Calculated properties

Q: What does PBE give for Ba2NF (P-3m1, no. 164) ((0001) in-plane biaxial strain of +3%)?
A: The hole mass (harmonic mean over directions) is 2.778 m_e, the energy relative to the unstrained cell is 13.94 meV/atom and the mean in-plane stress, positive in tension is 3.142 GPa.